Calculations on the Mo_Ru-O_i pair in Ru (P6₃/mmc, hexagonal) (96-site supercell, pair distance 1.89 Å, no shared host neighbors, O coordinated to 3 Ru) with r2SCAN yield a minimum O-Ru distance of 1.91 Å.